Simulation summary

crystal & symmetry & method & electronic part of the relative permittivity (ε_el) & ionic contribution to the dielectric constant & refractive index & optical anisotropy Δn & sub-gap reflectivity R & electronic dipole polarizability [Å³ per formula unit] & experiment \\
\hline
alpha-VO5S & P4/n, No. 85 & r²SCAN+U+rVV10 and HSE06 & 3.25 & 3.68 & 1.80 & 0.049 & 0.082 & 7.86 & VO5S (phase not stated): refractive index = 1.731 (at 589 nm, least principal value) \\